crystal, case, theory, remark, result
a free-standing (-101) film of 8 cation layers cut from monoclinic (P21/c) HfO2, "1×2 cell, bare", r2SCAN+rVV10, not checked against measurements; the k-mesh can miss a band edge, ionization energy averaged over both surfaces 6.90 eV; electron affinity averaged over both surfaces 2.35 eV; computed band gap Eg (counting any surface states) 4.55 eV
"freestanding (111)-oriented Hf0.5Zr0.5O2 thin film 3 cation layers thick, cut from the ferroelectric orthorhombic Pca2_1 phase", "Ps along c, interleaved Hf and Zr atomic layers, each surface carrying 4 H2O and the positive one donating 1 H⁺ to the negative one, counts per 45 Å² cell", HSE06 on r2SCAN+rVV10 geometries, not checked against measurements; some molecules are loosely bound and turn easily; sensitive to the arrangement of H; the k-mesh can miss a band edge, ionisation energy EI on the P+ side 6.98 eV; ionisation energy I of the surface with negative bound charge 6.07 eV; electron affinity E_vac − EC on the side with positive bound polarization charge 1.50 eV; P− surface electron affinity 0.59 eV; computed band gap Eg (counting any surface states) 5.48 eV
free-standing (001) slab of monoclinic (P21/c) ZrO2 with 6 cation layers, "2×1 lateral cell, bare surfaces", one-shot HSE06 on r2SCAN+rVV10 orbitals and geometries, this method missed its lab check; the k-mesh can miss a band edge, E_vac − E_VBM(bulk) averaged over both surfaces 9.04 eV